r²SCAN gives TiAgAl$_{5}$ (Cm) an electronic density of states near the Fermi level (within about 0.4 eV) of 0.439 states/eV per atom. GGA-PBEsol gives Zr$_{2}$VFe$_{3}$ (R$\bar{3}$m) a lattice parameter along the a axis of 5.048 Å and a unit-cell parameter c of 11.41 Å.